First-principles data

Crystal & Case & Theory & Remark & Initial-state ΔBE(Zn 1s) vs. the Zn mean in the defect-free film [eV] & Initial-state zinc 1s core-electron binding energy minus that of the same atom without the defect [eV] \\
\hline
non-crystalline InGaZnO$_{4}$ & Zn atom (bonded to 4 O; to 5 O without the defect; 2.30 Å from the defect) at interstitial H (charge +1; as a hydroxyl; nearest metals Zn at 2.3 Å, Zn at 2.4 Å, Zn at 2.5 Å, In at 2.5 Å and In at 2.7 Å) & DFT-r2SCAN & not checked against measurements; a learned potential made the glass; without the cell's charged background, about 0.2 eV higher per unit of positive charge; with the core hole its sign may differ & 0.30 & 0.22 \\